Crystal	Space group	System	Theory	Remark	Result
Ca3SeC3	P-6m2	-	HSE06 hybrid DFT	-	threshold energy for strong absorption (10 per micrometer) 2.773 eV; reflectance R at λ = 589 nm 19.13 %; optical constant n at 589 nm 2.555; Im(ñ) at 589 nm 0.000; optical constant n at 193 nm 2.458; Im(ñ) at 193 nm 1.196
Au₉AgIn₂	P4/mmm, tetragonal	-	DFT (PBEsol)	-	electronic density of states near the Fermi level (within about 0.4 eV) 0.317 states/eV per atom
VW₂	I4/mmm, tetragonal	(001) slab, film thickness 9.2 Å	HSE06 hybrid DFT	-	electronic density of states near the Fermi level (within about 0.2 eV) 1.089 states/eV per atom
Ga₄Al₄N₇P	Cm, monoclinic	neutral P-on-Ga antisite defect (site 3 of 4), 32 atoms per supercell	HSE06 hybrid DFT	-	theoretical max. energy gap near E_F 0.759 eV; theoretical E_LUMO − E_HOMO 0.759 eV
BeHg₃Te₄	Amm2, orthorhombic	substitutional I impurity at the Te site (next to 1 Be and 3 Hg), 1 out of 16	SevenNet-l3i5 (machine-learned potential)	-	substitutional energy -0.33 eV
H₂MnOCl₂	Pnma, orthorhombic	substitutional P impurity at the O site, dopant: P, 25%	PBEsol+U	doubtful: the moment doesn't fit the electron count, so bands are partly filled on this k-mesh	cell spin magnetic moment 20.2 μ_B; largest local spin magnetic moment μ_spin 4.644 μ_B
BaMoF₆	-	film, in (112̄0) orientation,, film thickness ~11 Å, plane indexed on the ordered lattice, Cl replacing the outermost F atoms	r2SCAN meta-GGA	-	EA 6.42 eV
Sr₄BiTe₂Br	I4/mmm, tetragonal	(100) slab, film thickness 16.4 Å	HSE06 hybrid DFT	-	valence band maximum below the vacuum level 3.91 eV
In₂SnTeO₈	Cmmm, orthorhombic	(010) slab, film thickness 3.5 Å	HSE12s+SOC	-	EA 5.04 eV
CsSnSb	P6₃mc, hexagonal	(112̄0) slab, film thickness 6.7 Å	HSE12s	-	theoretical band gap 0.98 eV
RbAgF₂	R3̄m, rhombohedral	(112̄0) slab, film thickness 12.3 Å	HSEsol+SOC	-	theoretical band gap 4.06 eV
Ag5In2Sn	Pmmm	Zn substituting for In, 25% Zn	r2SCAN meta-GGA	-	electronic density of states near the Fermi level (within about 0.4 eV) 0.292 states/eV per atom
W₂S₃Se	Pc, monoclinic	atomically thin sheet, 1 layer thick	HSE06+D3	-	cleavage energy 0.36 J/m2
Y₈Ge₅Sn	I4̄, tetragonal	-	DFT (PBEsol)	-	bulk elastic modulus 71 GPa
L21 MnCo₂Ge	-	substitutional As impurity at the Mn site, 1 out of 8	PBEsol+DMFT	-	max. long-lived d moment (PM state) 3.412 μ_B; largest equal-time local magnetic moment of any d shell 3.588 μ_B
La₄Pt₃Ag	Pmm2, orthorhombic	substitutional Zn impurity at the Ag site, 1 out of 4	DFT (PBEsol)	-	substitutional energy -0.06 eV
CuCo2As2O8	P-1	(001) surface, 6.2 Å film	HSE06 hybrid DFT	-	valence band maximum below the vacuum level 8.12 eV
VPd₃Cu₂	P4/mmm, tetragonal	-	PET-MAD-S 1.6 (machine-learned potential)	-	E_form -0.19 eV atom⁻¹
potassium lanthanum sulfide	R3̄m, rhombohedral	(112̄0) slab, film thickness 4.2 Å	r2SCAN meta-GGA	-	surface energy per unit area 0.60 J/m2
Pb₃SnS₂Se₂	P4/mmm, tetragonal	(110) slab, film thickness 14.9 Å	MGGAC	-	EA 3.62 eV
La3Au2	Fmmm	-	BEEF-vdW	-	V/N 29.7 Å^3/atom
Ca₆S₅	C2/m, monoclinic	neutral missing S atom (site 3 of 3), supercell size: 33 atoms, chemical potential limit: S-rich	r2SCAN meta-GGA	-	E_f 5.28 eV
La₂AlSi	Pmc2₁, orthorhombic	(010) slab, film thickness 12.1 Å	HSE06 hybrid DFT	-	theoretical band gap 0.00 eV
Fe₂CoPt₃	-	film, in (010) orientation,, thickness ≈ 11 Å, indexed as {110} in the underlying tetragonal cell	r2SCAN meta-GGA	-	electron work function 4.86 eV